Crystal	Symmetry	Case	Method	Remark	Surface energy [J/m2]
tetragonal V2In intermetallic	I4/mmm, #139	(110)-oriented surface, t_film = 8.9 Å	DFT (LDA)	doubtful: it includes the strain energy of another functional's geometry	2.09
orthorhombic strontium aluminum tin germanide (Sr3Al2SnGe)	Imm2, #44	(100)-oriented surface, t_film = 8.7 Å	SevenNet-0 (machine-learned potential)	-	0.63
tetragonal magnesium nickel phosphide (MgNiP)	P4/nmm, #129	(100)-oriented surface, t_film = 7.5 Å	SCAN+rVV10	doubtful: it includes the strain energy of another functional's geometry	1.29
tetragonal Mn4FeNi5 intermetallic	P4/mmm, #123	(101)-oriented surface, t_film = 10.7 Å	DFT-r2SCAN	-	2.16
Sr2TeBr2	P-3m1	(11-20) surface, 7.1 Å film	PET-MAD-S 1.6 (machine-learned potential)	-	0.51
orthorhombic barium tin telluride (BaSn2Te3)	Pmc2_1, #26	(110)-oriented surface, t_film = 4.1 Å	PET-MAD-S 1.6 (machine-learned potential)	-	0.24
rhombohedral platinum boride (Pt3B2)	R-3c, #167	(10-10)-oriented surface, t_film = 6.8 Å	PET-OMAD-S (machine-learned potential)	-	1.89
monoclinic lithium thallium zinc selenide (LiTlZnSe2)	C2/m, #12	(010)-oriented surface, t_film = 4.1 Å	DFT-HSE06	-	0.26
(11-20)-oriented trigonal Hf2VCN2 surface	P3m1, #156	t_film = 9.4 Å	DFT-r2SCAN	-	2.91
monoclinic cesium protactinium fluoride (Cs2PaF7)	C2/c, #15	(001)-oriented surface, t_film = 3.5 Å	DFT-PBEsol	-	0.12
monoclinic hafnium cobalt silicide (Hf2CoSi2)	C2/m, #12	(010)-oriented surface, t_film = 7.7 Å	PET-OMat-S (machine-learned potential)	-	2.28
tetragonal Ru3CoAl4 intermetallic	I4/mmm, #139	(100)-oriented surface, t_film = 6.2 Å	PBEsol+SOC	doubtful: it includes the strain energy of another functional's geometry	2.54
tetragonal Pt2Ni3Al5 intermetallic	P4/mmm, #123	(110)-oriented surface, t_film = 8.3 Å	BLYP	doubtful: it includes the strain energy of another functional's geometry	0.61
V2CrCo	P4/mmm	(110) surface, 8.1 Å film	DFT-r2SCAN	doubtful	2.84
monoclinic iron oxide (Fe5O8)	C2/m, #12	(100)-oriented surface, t_film = 4.8 Å	DFT-r2SCAN	-	0.98
monoclinic Au4Cu5Zn intermetallic	C2/m, #12	(010)-oriented surface, t_film = 7.7 Å	HSEsol	doubtful: it includes the strain energy of another functional's geometry	1.42
Co3Si	Cmcm	(010) surface, 7.3 Å film	DFT (LDA)	doubtful: it includes the strain energy of another functional's geometry	3.65
(010)-oriented orthorhombic Sc2ZrCoCu2Al3 surface	Amm2, #38	t_film = 17.0 Å	DFT (LDA)	doubtful: it includes the strain energy of another functional's geometry	1.72
(100)-oriented orthorhombic ordered Hg0.2Zn0.8Te surface	Imm2, #44	t_film = 8.7 Å	DFT (LDA)	doubtful: it includes the strain energy of another functional's geometry	0.36
tetragonal MgPt5Pd2 intermetallic	I4/mmm, #139	(100)-oriented surface, t_film = 7.8 Å	r²SCAN+SOC	doubtful: it includes the strain energy of another functional's geometry	1.97
(100)-oriented monoclinic BaMnAs2O8 surface	C2/m, #12	t_film = 8.1 Å	PET-OMat-S (machine-learned potential)	not the ground state	1.24
tetragonal Y2InSn2 intermetallic	P4/mbm, #127	(100)-oriented surface, t_film = 11.6 Å	PET-OMat-S (machine-learned potential)	-	0.70
URuB4	Cmmm	(010) surface, 14.0 Å film	BEEF-vdW	doubtful: it includes the strain energy of another functional's geometry	2.97
B4PAsSb2	R3m	(11-20) surface, 7.0 Å film	DFT (LDA)	doubtful: it includes the strain energy of another functional's geometry	1.47